First-principles data

monoclinic ruthenium monophosphide (space group C2/m, No. 12) was studied in HSE06, where its V/N equals 13 Å3/atom.

Within PBEsol, cubic CoPtZn2 (space group Fm-3m, No. 225) is found to have a unit cell dimension a of 5.877 Å.

rhombohedral IrCoNi2Al4 (space group R-3m, No. 166) was studied in PBEsol+DMFT, where its largest long-lived d-shell local moment in the paramagnetic state equals 0.385 μ_B and its maximum equal-time d-shell moment equals 1.345 μ_B.

Within BEEF-vdW, monoclinic Ba2Ag2Cu2SeS3 (space group Cm, No. 8) (remark: doubtful) is found to have an electron band mass of 0.77 mₑ.

Within PBEsol, a neutral Pt vacancy (site 2 of 2) in Ba2Pt3 (space group C2/c) (30-atom cell) is found to have a mean density of states in a window of roughly ±0.4 eV centred on E_F of 0.392 states/eV per atom.

A neutral silver interstitial (Ag_{i}) in orthorhombic Na2AgP (space group Cmcm, No. 63) (supercell size: 32 atoms) was studied in HSE06, where its calculated largest energy gap near the Fermi level equals 1.196 eV and its calculated occupied-unoccupied gap equals 0.000 eV.

Within r2SCAN, the (11-20) surface of MnFe2Ni (space group R-3m) (6.1 Å film) is found to have a total magnetic moment per atom of 2.6 μ_B/atom.

Ta4AlC3 MAX phase was studied in PBEsol, where its mean density of states in a window of roughly ±0.4 eV centred on E_F equals 0.296 states/eV per atom.